{"formula": "(101)-oriented SiO2 in the alpha-cristobalite phase with 4.9 surface F atoms per nm²", "case": "etch step (*O)3SiF + H(g) → (*O)2SiF• + *OH (H• breaking the Si-O back bond, from the O side), 1.63 nm² cell", "xc": "transition-state theory on HSE06-D3(BJ)//r²SCAN+rVV10 with a ωB97M-V cluster correction", "remark": "r2SCAN+rVV10 missed its lab check on barriers; a lower path may exist; semilocal DFT tends to lower or remove radicals' barriers", "log10 reaction rate (s⁻¹ per free site, from gas, 1 Torr, 25 °C)": -27.8, "log10 reaction rate (s⁻¹ per free site, from gas, 1 Torr, 250 °C)": -13.6, "log10 reaction rate (s⁻¹ per free site, from gas, 1 Torr, 600 °C)": -6.1}